Compound; Case; Functional; TS bond length of the W–F bond that is cleaved [Å]; Lower bound on ν_imag at the transition state [cm^-1]
pristine Mo(110) surface; "reaction WF4* → WF3* + F* (further dissociation; following WF6 → WF5* + F* and then WF5* → WF4* + F*; the grafted W is bonded to four Mo of the surface), surface supercell of 1.12 nm²"; r²SCAN+rVV10; 2.50; 168